{"compound": "rock-salt SrS(110)", "space_group": "Fm-3m", "system": "8.4-Å-thick slab", "method": "DFT (PBEsol)", "ionization potential [eV]": 4.20}
{"compound": "ordered In₀.₅Al₀.₅P₀.₂₅As₀.₇₅(11-20)", "space_group": "P3m1", "system": "10.3-Å-thick slab", "method": "DFT (PBEsol)", "ionization potential [eV]": 5.16}
{"compound": "SnZnSSe", "system": "Br substituting for Se in a sheet, 25% Br", "method": "DFT (r2SCAN)", "remark": "doubtful", "ionization potential [eV]": 5.18}
{"compound": "ZrTeSe₄", "space_group": "P2/m", "system": "two-dimensional (2D) nanosheet, 1-layer", "method": "r²SCAN+D3(BJ)", "ionization potential [eV]": 5.85}
{"compound": "In₂GaNSb₂(11-20)", "space_group": "P3m1", "system": "4.1-Å-thick slab", "method": "hybrid DFT (HSE06)", "remark": "doubtful: this k-mesh is coarse for a metal", "ionization potential [eV]": 5.53}
{"compound": "strontium aluminum bismuth oxide Sr₂AlBiO₆", "space_group": "I4/m", "system": "(100) surface, 5.6-Å-thick slab", "method": "DFT (PBEsol)", "ionization potential [eV]": 5.23}
{"compound": "β-BiFeO₃(100)", "system": "8.3-Å-thick slab", "method": "DFT (r2SCAN)", "remark": "not the ground state", "ionization potential [eV]": 5.32}
{"compound": "cesium lanthanum silver iodide Cs₂LaAgI₆", "system": "(10-10)-oriented film, roughly 7 angstroms thick", "method": "HSEsol", "ionization potential [eV]": 5.75}
{"compound": "yttrium scandium oxide YScO₄", "space_group": "Cm", "system": "(010) surface, 8.9-Å-thick slab", "method": "vdW-DF3-opt1", "ionization potential [eV]": 4.35}
{"compound": "lanthanum scandium oxide LaScO₃", "space_group": "P-6m2", "system": "(11-20) surface, 11.9-Å-thick slab", "method": "HISS", "ionization potential [eV]": 6.28}
{"compound": "ordered In₀.₈₇₅Ga₀.₁₂₅Se", "space_group": "R3m", "system": "two-dimensional (2D) nanosheet, 1-layer", "method": "HISS", "remark": "doubtful", "ionization potential [eV]": 6.74}
{"compound": "K₂CdGeSe₄(100)", "space_group": "I-4", "system": "11.3-Å-thick slab", "method": "HISS", "ionization potential [eV]": 6.27}
{"compound": "HfS₂Br₂", "space_group": "C2/m", "system": "two-dimensional (2D) nanosheet, 1-layer", "method": "SCAN+rVV10", "ionization potential [eV]": 6.38}
{"compound": "MgCN₂(010)", "space_group": "Pnma", "system": "4.9-Å-thick slab", "method": "r²SCAN+rVV10", "ionization potential [eV]": 5.33}
{"compound": "SnZnTe2", "system": "sheet", "method": "HISS", "remark": "doubtful", "ionization potential [eV]": 6.48}
{"compound": "lead hafnium oxide PbHfO₃", "space_group": "R-3", "system": "(10-11) surface, 13.9-Å-thick slab", "method": "DFT (PBEsol)", "ionization potential [eV]": 5.40}
{"compound": "InAu2SbBi2", "space_group": "R3m", "system": "(11-20) surface, 4.7 Å film", "method": "hybrid DFT (HSE06)", "ionization potential [eV]": 4.18}
{"compound": "ZrTeS₄", "space_group": "C2/m", "system": "two-dimensional (2D) nanosheet, 1-layer", "method": "DFT (LDA)", "ionization potential [eV]": 6.23}
{"compound": "strontium indium phosphide Sr₃In₂P₄", "space_group": "Pnnm", "system": "(001) surface, 8.6-Å-thick slab", "method": "DFT (PBEsol)", "ionization potential [eV]": 3.94}
{"compound": "B₂S₂O₉", "space_group": "C2", "system": "two-dimensional (2D) nanosheet, 1-layer", "method": "r²SCAN+D3(BJ)", "ionization potential [eV]": 9.97}
{"compound": "B2PAs", "space_group": "I-42d", "system": "(110) surface, 9.8 Å film", "method": "DFT (PBEsol)", "ionization potential [eV]": 5.39}
{"compound": "potassium thallium oxide KTlO", "space_group": "C2/m", "system": "(010) surface, 5.4-Å-thick slab", "method": "DFT (PBEsol)", "ionization potential [eV]": 3.25}
{"compound": "BaH₂TeO₂F₄(100)", "space_group": "Pmn2₁", "system": "8.2-Å-thick slab", "method": "r²SCAN+D3(BJ)-ATM", "ionization potential [eV]": 7.20}
{"compound": "CaSn2Br6", "space_group": "C2/m", "system": "sheet, 1 layer", "method": "hybrid DFT (HSE06)", "ionization potential [eV]": 7.14}
{"compound": "Ge3N4", "system": "(0001) film, about 8 Å thick, with P for the outermost N", "method": "hybrid DFT (HSE06)", "ionization potential [eV]": 6.54}
{"compound": "Li₂HCl(11-20)", "space_group": "R-3m", "system": "5.0-Å-thick slab", "method": "HSE06@PBE", "ionization potential [eV]": 5.87}
{"compound": "indium tungsten oxide In₂W₃O₁₂", "space_group": "Pbcn", "system": "(100) surface, 13.5-Å-thick slab", "method": "SCAN+rVV10", "ionization potential [eV]": 8.51}
{"compound": "GaAlP2", "space_group": "C2/m", "system": "(100) surface, 6.4 Å film", "method": "DFT (r2SCAN)", "ionization potential [eV]": 5.79}
{"compound": "ordered MoS₁.₄Se₀.₂Te₀.₄", "system": "I substituting for Te (I_Te) (site 2 of 2) in a sheet, 16.7% I doping", "method": "DFT (PBEsol)", "remark": "doubtful", "ionization potential [eV]": 4.25}
{"compound": "hafnium zirconium tin sulfide Hf₂ZrSn₂S₁₀", "space_group": "Cm", "system": "two-dimensional (2D) nanosheet, 1-layer", "method": "r²SCAN+D3(BJ)", "ionization potential [eV]": 6.93}
{"compound": "tin platinum sulfide SnPt₃S₈", "space_group": "P2/m", "system": "two-dimensional (2D) nanosheet, 1-layer", "method": "DFT (r2SCAN)", "ionization potential [eV]": 6.44}
{"compound": "barium aluminum tin hydride BaAlSnH", "space_group": "P3m1", "system": "(11-20) surface, 4.6-Å-thick slab", "method": "mTASK", "ionization potential [eV]": 3.32}